Simulation summary

HSE06 predicts that an O vacancy holding two H in amorphous Ga-Zn oxide (Ga:Zn = 2:1) (8 sampled sites that can trap electrons, Fermi level at the conduction band minimum) (remark: a learned potential made the glass; not checked against measurements) has a percentage of sites whose stable charge state is 0 of 62 % and a percentage of sites whose stable charge state is +2 of 38 %.

r2SCAN+rVV10//rev-vdW-DF2 predicts that BO/Al3Ti(110) (Al-terminated) (remark: the same calculation in rev-vdW-DF2 missed its lab check) has an E_form (ref. BH3(g), H2O(g), H2(g)) of -1.88 eV.

r2SCAN predicts that an H atom (of a hydroxyl; nearest O at 1.006 and 1.57 Å; its O has Ga at 1.84 Å (which has 4 O), Ga at 1.87 Å (5 O)) at interstitial H (charge +1; as a hydroxyl; nearest metals Ga at 2.3 Å, Ga at 2.4 Å, Ga at 2.4 Å, Ga at 2.8 Å and Ga at 3.0 Å) in amorphous Ga2O3 (remark: such values missed their lab check, which had only other elements; a learned potential made the glass) has a ²H QCC (C_Q) of 0.177 MHz and an electric field gradient asymmetry parameter of 0.11.

r2SCAN+rVV10 predicts that the reaction Si-O + H2 → Si-H + H-O of one molecule with one Si-O bond in a-SiO2 (lowest identified by screening such bonds) (remark: barely checked against measurements; a learned potential made the glass; probably about 0.2 eV too low, to judge by coupled cluster on molecules) has a TS energy (relative to the isolated molecule and bare glass) of 1.96 eV.

a collision-limit estimate on ωB97M-V//PBE0-D3(BJ) gives the gas-phase reaction InBr3(py) → InBr3 + pyridine (py: pyridine) (remark: not checked against measurements) an upper limit of log10 k∞ (k∞ in s⁻¹) at 200 °C of 3.9, an upper limit of log10 k∞ (k∞ in s⁻¹) at 300 °C of 6.4 and an upper limit of log10 k∞ (k∞ in s⁻¹) at 400 °C of 8.1.

PBE0-D3(BJ)//ωB97X-D3(BJ) gives the gas-phase ligand exchange Ti(N(CH3)2)4 + SiH2Cl2 → Ti(N(CH3)2)3Cl + SiH2ClN(CH3)2 (remark: not checked against measurements) an enthalpy of activation at 298 K (singlet pathway, from separated reactants) of -3.8 kJ/mol.

optB86b-vdW on r2SCAN geometries predicts that dissolved Ru in Zr (P63/mmc) (remark: the same calculation in r2SCAN missed its lab check) has a Q_int (equilibrium, from the most stable site) of 0.95 eV.

RPBE gives hcp Hf (10-14)[1-210] symmetric tilt grain boundary (remark: not checked against measurements; may depend on the cell's size) an interfacial work of separation of 2.75 J/m2.

CCSD(T)//ωB97X-D3(BJ) predicts that the gas-phase dissociative electron attachment e⁻ + AlCp → Al⁻ + Cp (remark: not checked against measurements) has a thermochemical onset at 0 K of 3.58 eV.

PBEsol ΔSCF on r2SCAN+rVV10 geometries predicts that a C atom (in CO; bonded to O, and to 3 Rh of the surface) of reacted COS (split into CO (on Rh) and S (on Rh)) on clean Rh(111) surface (coverage = 1.01/nm2) (remark: its lab check passed, but had no case like this; other products may be lower) has a C 1s core-level binding energy relative to EF (calibrated against one experimental peak) of 285.38 eV.

HSE06-D3(BJ)//r2SCAN+rVV10 with a ωB97M-V cluster correction gives the reaction AsH2C(CH3)3(g) → AsHC(CH3)3* + H* (dissociative adsorption) at the two atoms of one dimer (bare Ge and bare Ge) on hydrogen-passivated (2×1) reconstruction of the germanium (001) surface, outside the reaction site (A = 2.56 nm² per surface cell) (remark: r2SCAN+rVV10 missed its lab check on barriers) a barrier height referenced to the adsorbed state of 0.96 eV, a saddle-point energy relative to the separated reactants of -0.33 eV and a reverse activation energy of 1.87 eV.

r2SCAN + T-matrix and Boltzmann transport gives Ge_As in indium monoarsenide (charge state -1, free-carrier scattering neglected, defect concentration 1 × 10²⁰ cm⁻³) (remark: this method missed its lab check on dopants that give free carriers; the defect's scattering is probably a little low; the change in the bonds probably reaches beyond the atoms calculated; the host's gap nearly or wholly closes in this functional) a lattice contribution to thermal conductivity at 300 K including boundary scattering with Lb = 20 nm of 3.17 W/(m·K), a lattice contribution to thermal conductivity at 300 K including boundary scattering with Lb = 100 nm of 6.99 W/(m·K) and a lattice contribution to thermal conductivity at 300 K including boundary scattering with Lb = 1000 nm of 14.4 W/(m·K).

ωB97M-V//ωB97X-D3(BJ) gives gaseous Fe(CO)3(SMe2) (name: tricarbonyl(dimethyl sulfide)iron) (remark: not checked against measurements) a vertical detachment energy of the anion of 1.62 eV.

RPBE ΔSCF on r2SCAN+rVV10 geometries predicts that an O atom (bonded to H and C; donating an H bond to O) of intact adsorbed CF3COOH on (110) surface of molybdenum with a 2×1 superstructure of oxygen in threefold hollows at half-monolayer coverage (coverage = 0.89/nm2) (remark: not checked against measurements; at best metastable, as a reacted form is lower) has an O 1s BE shift (adsorbate-free surface WF added, ref. O bound to H and C in CF3COOH gas) of -3.21 eV.

optB86b-vdW on r2SCAN geometries gives Si_Hf in hafnium(III) nitride (Fm-3m, no. 225) (rich limits from the elemental reference phases or the onset of spontaneous vacancy formation, neglecting secondary compound phases) (remark: not checked against measurements) a solution energy of Si under Hf-rich conditions, relative to bulk Si of 4.38 eV and a solution energy of Si under N-rich conditions, relative to bulk Si of 2.72 eV.

r2SCAN predicts that Ti on Al's site in Al7BN8 (Cm) (an ordered alloy, on the 4b site with 4 N neighbours at a mean 1.90 Å) (remark: this charge state isn't settled) has a nearest-neighbor Ti-N distance (charge state -1) of 1.98 Å and a distance of the Ti atom from the lattice site, charge -1 of 0.19 Å.

HSE06 predicts that Pt2YSi2 (I4/mmm, no. 139) (structure optimized with r2SCAN) has an a-axis ρ₀λ figure of merit in the constant-mean-free-path approximation of 13.1 ×10⁻¹⁶ Ω m², a c-axis ρ₀λ figure of merit in the constant-mean-free-path approximation of 8.82 ×10⁻¹⁶ Ω m² and a ρλ (constant λ, from direction-averaged σ) of 11.3 ×10⁻¹⁶ Ω m².

DD-PBE0 on HSE06 geometries predicts that Fe_Ti in anatase (titanium(IV) oxide) (charge +1, spin 3/2, about D2d symmetry, nucleus: Ti with 6 O at 1.88 to 2.01 Å, 3.04 Å from the atom with the most spin, mean of 4 alike) (remark: not checked against measurements; a lower, rearranged state exists) has a nuclear quadrupole coupling constant CQ of ⁴⁷Ti of 7.10 MHz.

r2SCAN predicts that P42/nmc tetragonal Hf0.5Zr0.5O2 containing 18.8% cerium on the metal sites (stress-free, Hf13Zr13Ce6O64 SQS supercell, one configuration) (remark: not checked against measurements; the tetragonal cell is distorted, and is tetragonal only on average) has a ⟨ε∞⟩ of 5.33.

r2SCAN+rVV10 predicts that antipolar orthorhombic (Pbca) HfO2 with Mg on 9.38% of the cation sites and compensating vacancies on 4.69% of the O sites (stress-free, one quasi-random Hf29Mg3O61 cell) has an effective CN of Mg of 5.6, an average bond length lav of Mg of 2.119 Å, an effective CN of Hf of 6.6, an average bond length lav of Hf of 2.121 Å, an effective CN of O of 3.4 and an average bond length lav of O of 2.122 Å.

r2SCAN+rVV10 gives Pca2₁ Hf0.5Zr0.5O2 with 12.5% Te on the cation sites (no applied stress, one quasirandom Hf14Zr14Te4O64 supercell, lowest-energy route found for polarity inversion of 32 f.u., path unconstrained) an average volume per cation in the transition-state structure of 34.26 Å³ and a calculated E_gap (at the transition state) of 3.33 eV.

r2SCAN-D4//ωB97X-D3(BJ) predicts that gaseous MnCl(CO) (name: carbonylchloromanganese) (remark: not checked against measurements; the ion may have a lower form) has an EA_ad of 1.46 eV and a vertical detachment energy of the anion of 1.70 eV.

r2SCAN gives C2/m β-Ga2O3 with 8.33% Tl-for-Ga substitution (3.2×10²¹ dopants per cm³) (ordered neutral dopants, site CN = 6 (O neighbors), undoped-host lattice (r2SCAN), site sym. m, w/o SOC) (remark: not checked against measurements) a number of free charge carriers in the host bands per impurity atom of 0.00.

spin-polarized r2SCAN+rVV10 on geometries relaxed without spin predicts that tetragonal (P4mm) PbTiO3(001) sandwiched between short-circuited Pd(001) electrodes (17 cation planes thick, ending in PbO, fcc Pd strained to fit the film, abrupt single-domain model) (remark: the same calculation in r2SCAN+rVV10 missed its lab check; includes any change in the interface's bonding) has a ΔφBn on switching P from pointing toward the electrode to pointing away from it of 0.79 eV.